Calculated properties

| compound | space group | system | functional | mean atomic volume [Å3/atom] |
|---|---|---|---|---|
| SbInO3 | Pna2_1 | - | mBEEF | 14 |
| Zn2NiSi | P6_3/mmc | - | r2SCAN meta-GGA | 13 |
| BiAsSe3 | R3m | - | sX-LDA | 25 |
| tetradymite-type Te2Bi2Se | R-3m | - | MACE-MPA-0+D3(BJ) (machine-learned potential) | 32 |
| Ge5SSe3Te | I4mm | - | SOGGA | 22 |
| CuRhPt2Al4 | P4mm | - | r²SCAN+SOC | 14 |
| Sr7CaAs4 | C2/m | - | r2SCAN meta-GGA | 32 |
| TiIrCoAl | F-43m | under an applied pressure of 16 GPa | DFT (PBEsol) | 12 |
| LaMo2Si2C | P4/mmm | +0.8% uniaxial deformation along [110] | vdW-DF3-opt2 | 16 |
| BaSnZnSb2 | Cmc2_1 | under an applied pressure of 2 GPa | HSE06 hybrid DFT | 30 |
| Ca3La2 | R-3m | under an applied pressure of 6 GPa | HSE06 hybrid DFT | 34 |
| Ta3Nb4 | I4/mmm | biaxially strained by -2.4% in the (001) plane | r2SCAN meta-GGA | 18 |